First-principles data

## orthorhombic iridium monosilicide (IrSi) [Pnma, No. 62], S bound to the Ir vacancy, sulfur with 4 Si and 1 Ir in its coordination shell
r2SCAN results
q$_{Bader}$(S): -1.18 e
sulfur atomic volume V from Bader partitioning: 18.0 Å3